Task: estimate the r²SCAN result for an O atom (bonded to 1 In and 2 Zn; 3.98 Å from the defect) at interstitial H (charge +1; as a hydroxyl; nearest metals Zn at 2.6 Å, Zn at 2.6 Å and In at 3.1 Å) in amorphous InGaZnO4 of low density (4.75 g/cm³) (remark: not checked against measurements; a learned potential made the glass; without the cell's charged background, about 0.2 eV higher per unit of positive charge; with the core hole its sign may differ).
Answer: initial-state O 1s binding energy relative to the average for oxygen in the defect-free film -0.28 eV and O 1s binding energy shift without final-state effects, relative to the same atom in the absence of the defect 0.12 eV